Computed values

r2SCAN+rVV10 with HSE06 band edges run on rhombohedral GeTe(11-20)/SiO2(100) (P4_12_12) heterointerface finished: valence band offset Ev(GeTe) − Ev(SiO2) = 4.23 eV, conduction band offset Ec(GeTe) − Ec(SiO2) = -2.62 eV
r2SCAN+rVV10 with HSE06 band edges run on Pnma YF3(111) on P42/mnm SnO2(100) finished: valence band offset Ev(YF3) − Ev(SnO2) = -1.78 eV, conduction band offset Ec(YF3) − Ec(SnO2) = 5.68 eV
r2SCAN+rVV10 with HSE06 band edges run on B4C(010)/As2Te3(100) heterointerface finished: valence band offset Ev(B4C) − Ev(As2Te3) = -1.18 eV, conduction band offset Ec(B4C) − Ec(As2Te3) = 1.94 eV
r2SCAN+rVV10 run on CdSnP2(110)/InGaP2(100) [zincblende (110)] heterointerface (remark: not checked against measurements) finished: valence band offset Ev(CdSnP2) − Ev(InGaP2) = 0.02 eV, conduction band offset Ec(CdSnP2) − Ec(InGaP2) = -0.53 eV
r2SCAN+rVV10 with dielectric-dependent hybrid r2SCAN band edges run on Ge(110)/AlGaAs2(100) [zincblende (110)] heterointerface (remark: not checked against measurements) finished: valence band offset Ev(Ge) − Ev(AlGaAs2) = 1.02 eV, conduction band offset Ec(Ge) − Ec(AlGaAs2) = -0.22 eV
r2SCAN+rVV10 with HSE06 band edges run on PbS(100)/ZnFe2O4(100) heterointerface finished: valence band offset Ev(PbS) − Ev(ZnFe2O4) = 2.11 eV
r2SCAN+rVV10 with HSE06 band edges run on Pnma LaGaO3(001) on I-42m Cu2HgGeS4(110) finished: valence band offset Ev(LaGaO3) − Ev(Cu2HgGeS4) = -1.47 eV, conduction band offset Ec(LaGaO3) − Ec(Cu2HgGeS4) = 2.95 eV
r2SCAN+rVV10 run on GaP(110)/ZnSe(110) heterointerface finished: valence band offset Ev(GaP) − Ev(ZnSe) = 0.29 eV
r2SCAN+rVV10 run on CuInTe2(110)/ZnSnSb2(110) heterointerface (remark: not checked against measurements) finished: valence band offset Ev(CuInTe2) − Ev(ZnSnSb2) = -0.18 eV, conduction band offset Ec(CuInTe2) − Ec(ZnSnSb2) = 0.06 eV
r2SCAN+rVV10 with HSE06 band edges run on CuInTe2(110)/PbO(100) heterointerface finished: valence band offset Ev(CuInTe2) − Ev(PbO) = 0.54 eV, conduction band offset Ec(CuInTe2) − Ec(PbO) = -1.53 eV
r2SCAN+rVV10 with HSE06 band edges run on RbDyO2(0001)/Te4O9(0001) heterointerface (remark: 4f levels left out) finished: valence band offset Ev(RbDyO2) − Ev(Te4O9) = 1.97 eV, conduction band offset Ec(RbDyO2) − Ec(Te4O9) = 3.38 eV
r2SCAN+rVV10 with HSE06 band edges run on ZnTe(110)/CdZnTe2(100) [zincblende (110)] heterointerface, lattice match 4 (remark: this method missed its lab check) finished: valence band offset Ev(ZnTe) − Ev(CdZnTe2) = -0.28 eV, conduction band offset Ec(ZnTe) − Ec(CdZnTe2) = 0.22 eV